First-principles data

## (2×1)-reconstructed Si0.5Ge0.5(100) surface with one H bonded to each dimer atom and 3.3 HF per nm² added afterward, recoil ejection of GeHSiF3 from the surface, 6.279 eV center-of-mass recoil of GeHSiF3 along the outward normal, with its Ge atom 3.13 Å below the highest atom and 2 Ge-Ge bonds to the substrate, cell area 1.22 nm², T = 0 K, one trajectory
r2SCAN molecular dynamics results
force on the GeHSiF3 group directed back towards the surface at 19.3 fs: 2.54 eV/Å
force on the GeHSiF3 group directed back towards the surface at 40.3 fs: 2.99 eV/Å
force on the GeHSiF3 group directed back towards the surface at 64.3 fs: 2.84 eV/Å
force on the GeHSiF3 group directed back towards the surface at 95.8 fs: 2.15 eV/Å
force on the GeHSiF3 group directed back towards the surface at 143.8 fs: 1.41 eV/Å
force on the GeHSiF3 group directed back towards the surface at 224.8 fs: 0.05 eV/Å